HSE06 run on •N≡Ga3 dangling bond with an added H, near the interface of Si3N4 on polar-face GaN, 1.0 Å from the Si3N4/N-face GaN(000-1) interface (interface 2), on the GaN side (remark: one site in one model; a lower structure may be missing; not checked against measurements) finished: H binding energy (positive if bound) relative to interstitial H 4.9 Å into GaN, Fermi level at the GaN VBM = 1.14 eV, Eb (positive = bound) vs. H_i at 4.9 Å depth in GaN, EF = (EV + EC)/2 of GaN = 2.46 eV, dissociation energy to interstitial H 4.9 Å inside the GaN, Fermi level at the bottom of the GaN conduction band = 2.46 eV